NbO5PbTl3 (Cm) by HSE06 -> electronic permittivity 6.58, lowest optical vibration at Γ 42 cm⁻¹, highest vibration at Γ, with the longitudinal shift 696 cm⁻¹